formula & case & method & energy relative to the unstrained cell [meV/atom] & mean in-plane stress, positive in tension [GPa] \\
\hline
B27 TiSi & (001) biaxial strain, ε = +0.5% & SevenNet-l3i5 (machine-learned potential) & 0.669 & 1.434 \\